Computed values

Ca<sub>4</sub>IrAu (C2/c, monoclinic) by r2SCAN → elastic constant C<sub>44</sub> 16.0 GPa, elastic constant C<sub>55</sub> 15.3 GPa, elastic constant C<sub>66</sub> 3.7 GPa, elastic constant C<sub>15</sub> 6.4 GPa, elastic constant C<sub>25</sub> 1.0 GPa, elastic constant C<sub>35</sub> 0.3 GPa
Ba<sub>3</sub>Sc<sub>2</sub>O<sub>5</sub>I<sub>2</sub> (I4/mmm, tetragonal) by r2SCAN+rVV10 shifted to the HSE06 gap → long-wavelength refractive index 2.03, ε<sub>∞</sub> 4.11, refractive index at 589 nm 2.07, double refraction at long wavelengths 0.019, birefringence Δn at 589 nm 0.022, Abbe number V<sub>d</sub> 31
C<sub>13</sub>H<sub>11</sub>CuNO<sub>4</sub> (Cc, monoclinic) by r2SCAN+rVV10 → net magnetic moment μ 0.0 Bohr magnetons per atom
V<sub>2</sub>Se<sub>3</sub> (C2/m, monoclinic) by HSE06 → calculated bandgap energy 0.3 eV
Ti<sub>3</sub>Co<sub>2</sub>Ir (P4/mmm, tetragonal) by r2SCAN → ε<sub>2</sub> at 0.5 eV excluding the intraband (Drude) term 56, ε<sub>2</sub> at 0.75 eV excluding the intraband (Drude) term 28, ε<sub>2</sub> at 1 eV excluding the intraband (Drude) term 24, ε<sub>2</sub> at 1.25 eV excluding the intraband (Drude) term 22, ε<sub>2</sub> at 1.5 eV excluding the intraband (Drude) term 20, ε<sub>2</sub> at 2 eV excluding the intraband (Drude) term 20
La<sub>2</sub>GaP (Cmcm, orthorhombic) by r2SCAN+rVV10 → elastic shear modulus 33.9 GPa, Young's modulus E 86.3 GPa, Poisson ratio 0.27, ρ<sub>calc</sub> 5.55 g/cm³, bulk modulus 63.4 GPa, Ranganathan–Ostoja-Starzewski anisotropy index 0.61
Sr2NiIn2 (C2/m) by r2SCAN → Fermi-level DOS projected onto Sr 4d orbitals (per eV per Sr atom) 0.41, Fermi-level DOS projected onto Ni 3d orbitals (per eV per Ni atom) 0.51, Fermi-level DOS projected onto In 5s orbitals (per eV per In atom) 0.035, Fermi-level DOS projected onto In 5p orbitals (per eV per In atom) 0.60
MgCrP<sub>2</sub>O<sub>7</sub> (C2, monoclinic) by r2SCAN+U → E<sub>f</sub> -2.6 eV atom⁻¹
C10H10Cl4MnN2 (C2/c) by r2SCAN+rVV10 → E<sub>f</sub> -0.3 eV atom⁻¹
Sc<sub>2</sub>Pd<sub>5</sub>Pt (Pbam, orthorhombic) by r2SCAN → Sc 3d orbital occupancy per atom 1.7, band center ε_3d − E<sub>F</sub> of occupied Sc states -2.67 eV, Pd 4d orbital occupancy per atom 9.3, band center ε_4d − E<sub>F</sub> of occupied Pd states -2.77 eV, Pt 5d orbital occupancy per atom 9.0, band center ε_5d − E<sub>F</sub> of occupied Pt states -3.03 eV
C7H4AgNO5 (P21/c) by HSE06 → calculated minimum direct band gap 3.22 eV, calculated band gap in the presence of spin-orbit coupling 2.87 eV
TiV<sub>4</sub>W (F-43m, cubic) by r2SCAN → mean atomic volume 14 Å³/atom
BaBiS3 (P212121) by r2SCAN shifted to the HSE06 gap + SOC → n<sub>a</sub>(589 nm) 3.62, refractive index along the b axis at 589 nm 3.01, refractive index n<sub>c</sub> at 589 nm 3.67
ThCr2Si2-type SrPd<sub>2</sub>Sb<sub>2</sub> by r2SCAN → absorption cross section per unit volume of a small sphere in water from 400 to 700 nm 21 μm²/μm³, absorption cross section per unit volume of a small sphere in water from 700 to 1350 nm 11 μm²/μm³
K3TaBr8 (P63mc) by r2SCAN+rVV10 → size of the Ta NMR quadrupolar coupling C<sub>Q</sub> 62.8 MHz, frequency of the uppermost Ta NQR line 13.4 MHz
RbCrBr3 (P-1) by HSE06 → highest Cr on-site moment magnitude within atom-centered spheres 3.55 Bohr magnetons